Simulation summary

The reaction B-O-H* + ZnEt2 → B-O-ZnEt* + C2H6 (next cycle's ligand exchange; following O-H* + BCl3 → O-BCl2* + HCl and then O-BCl2* + H2O → O-BCl(OH)* + HCl and then O-BCl(OH)* + H2O → O-B(OH)2* + HCl; the grafted B is bonded to one O of the surface) on hydroxylated α-cristobalite SiO₂(101) (single silanols, 4.9 OH/nm²) (1.63 nm² cell) was studied in transition-state theory on HSE06-D3(BJ)//r2SCAN+rVV10 (remark: r2SCAN+rVV10 missed its lab check on barriers), where its log10 of the rate of crossing the barrier in s⁻¹ (from the gas at 1 Torr, per free site, 100 °C) equals 0.7, its log10 of the rate of crossing the barrier in s⁻¹ (from the gas at 1 Torr, per free site, 200 °C) equals 0.5, its log10 of the rate of crossing the barrier in s⁻¹ (from the gas at 1 Torr, per free site, 300 °C) equals 0.5, its log10 of the rate of crossing the barrier in s⁻¹ (from the gas at 1 Torr, per free site, 400 °C) equals 0.4, its log10 of the rate constant of crossing the barrier in s⁻¹ (from the adsorbed state, 100 °C) equals 4.0 and its log10 of the rate constant of crossing the barrier in s⁻¹ (from the adsorbed state, 200 °C) equals 5.7.